DFT results

Q: What does r2SCAN+rVV10 with HSE06 band edges give for K on Sb's site in stibnite Sb2S3 (space group Pnma) (on the 4c site with 6 S neighbours at a mean 2.84 Å, in the growth that favours it most, with chemical potentials relative to the elements of -2.85 eV for K and -0.8 eV for Sb) (remark: not checked against measurements)?
A: The formation energy in the 0 charge state with the Fermi level at the valence band maximum is 1.12 eV, the formation energy in the -2 charge state with the Fermi level at the valence band maximum is 2.13 eV and the formation energy with the Fermi level at midgap is 0.30 eV.

Q: What does hybrid DFT (HSE06) give for V_P near the interface of Al2O3 with the In-terminated (001) face of InP (7.9 Å into the InP from interface 2, the lower cation-terminated (001) face of InP against Al2O3, at a site bonded to 4 In) (remark: one site in one model)?
A: The net spin magnetic moment in charge state -1 is 0.00 Bohr magnetons and the shortest In–In internuclear distance across the vacancy with defect charge q = -1 is 3.08 angstrom.

Q: What does HSE06 on r2SCAN geometries give for an O atom (bonded to 3 In at 2.09 to 2.19 Å) (the higher in coupling of 2 such) in amorphous ternary oxide containing indium and zinc in a mole ratio of 5 to 1 (quenched structure 7, no defects) (remark: such values missed their lab check; a learned potential made the glass)?
A: The ¹⁷O C_Q is 3.86 MHz.

Q: What does r2SCAN+rVV10 give for the reaction S (adatom) + Si (top layer) → S (top layer) + Si (adatom) (incorporation of an adatom) on clean Si(001)-(2×1) under +3.0% biaxial strain (in-plane supercell area 2.51 nm²) (remark: a bare dimer is flat rather than buckled in some state; on this stretched face a flat dimer may be lower)?
A: The ⟨r⟩ of the S–host bonds with S in the adatom position is 2.17 angstrom and the mean bond length ⟨d(S–host)⟩ for S in the first surface layer is 2.36 angstrom.

Task: estimate the r2SCAN+rVV10 result for P21/c Hf0.5Zr0.5O2 with 12.5% of the cations replaced by Pr, charge-balanced by O vacancies at 3.12% site concentration (fully relaxed Hf14Zr14Pr4O62 supercell, one special quasi-random structure).
Answer: density 7.723 g/cm^3 and effective frequency of the polar phonons 326 1/cm

Task: estimate the LC-ωPBE-D3(BJ)/SMD//B3LYP-D4 result for the water-only wet etch step on an oxidized Zr nitride surface (cluster ZrF3-NH2, Zr-N bond hydrolyzed) (hydrolysis pathway, in pure water, 3 extra water molecules treated explicitly) (remark: this method missed its lab check; the change with temperature is unreliable; the metal has fewer neighbors than in many solids, so may react far more easily than its film; the metal may hold too few waters; ωB97M-V's barriers on metals are below measured ones).
Answer: common logarithm of the transition-state theory (TST) rate per bond per second in pure water at 80 °C 4.9 and common logarithm of the transition-state theory (TST) rate per bond per second in pure water at 160 °C 6.2

Q: What does RPBE//r2SCAN+rVV10 give for the reaction 1/2 I2(g) → I(surface) on initially bare Si-Co-Si-trilayer-terminated CoSi2(111) after adsorption of 0.9 I per nm² (1.10 nm² slab cell) (remark: not checked against measurements)?
A: The mean ΔE_rxn from zero up to this coverage is -1.01 eV.

Task: estimate the hybrid DFT (HSE06) result for the Ca-F pair (Ca_Ga–F_O) in monoclinic Ga2O3 (charge +1, spin 1/2, on the O site with 3 Ga at a mean 1.91 Å and the Ga site with 6 O at a mean 2.00 Å, about C1 symmetry, nucleus: O with 3 Ga at 1.84 to 1.97 Å, 2.79 Å from the atom with the most spin).
Answer: ¹⁷O Fermi contact term -13.7 MHz, uniaxial hyperfine constant b of the oxygen-17 nucleus (A∥ = a + 2b) -11.4 MHz, oxygen-17 quadrupole coupling constant (QCC) 4.16 MHz, quadrupole asymmetry parameter 0.48, net spin within the atom's Voronoi cell 0.064 electrons and s-projected spin magnetization within the atom's PAW sphere 0.002 electrons

Q: What does optB88-vdW//rev-vdW-DF2 give for the reaction Ru(C6H6)(chd)* → Ru(C6H6)* + chd* on Ru(10-15) precovered with 5.9 O per nm² (1.69 nm² cell, chd: 1,3-cyclohexadiene) (remark: the same calculation in rev-vdW-DF2 missed its lab check on clean surfaces' barriers; the barrier may be far too high, as the path may not begin at the reactant's lowest pose; the layer rearranges into a higher form than its reference, and a lower one may exist; the search may have missed a lower arrangement of the layer; no saddle was found on the path)?
A: The maximum energy along the proposed reaction path, relative to the gas-phase reactant is -2.63 eV and the E_top − E_top(clean surface) for the proposed reaction path, both vs. gas phase is 0.94 eV.

Q: What does ωB97M-V/SMD//B3LYP-D4 with no outer waters give for the aqueous conversion of [Sn(SO4)2]²⁻ (distorted pyramidal, with the ion at the apex, singlet, ligand bound by 4 sulfuryl O) to [Sn(SO4)2(H2O)2]²⁻ (seesaw, singlet, ligand bound by 2 sulfuryl O) (balanced by liquid water; ligand, in any protonation state: sulfate) (remark: not checked against measurements)?
A: The standard free energy change ΔG° at 25 °C is 1.1 kJ mol⁻¹.

Task: estimate the DFT (r2SCAN) result for a Zn atom (bonded to 4 O; 3.52 Å from the defect) at an O vacancy holding one H (charge +1; as H on metal; the missing O was bonded to 1 Ga and 2 Zn; nearest metals Zn at 1.7 Å, Zn at 1.8 Å, Ga at 2.9 Å, Zn at 3.0 Å and Zn at 3.5 Å) in amorphous ternary oxide containing gallium and zinc in a mole ratio of 1 to 5 (remark: not checked against measurements; a learned potential made the glass; without the cell's charged background, about 0.2 eV higher per unit of positive charge; with the core hole its sign may differ).
Answer: initial-state zinc 1s core-electron binding energy minus its mean value in the film without defects -0.33 eV and initial-state Zn 1s core-level shift (CLS) from the same atom's binding energy in the pristine structure 0.08 eV

Q: What does r2SCAN+rVV10 give for aniline adsorbed on fluorinated bixbyite Y2O3(111), with 9.3 F per nm² (undissociated, 0.52 molecules/nm²) (remark: one of several forms of this termination)?
A: The surface distortion energy is 0.14 eV, the adsorbate contribution to the deformation energy is 0.03 eV, the interaction energy between the distorted adsorbate and distorted surface is -1.30 eV and the non-local dispersion part of the adsorption energy is -0.39 eV.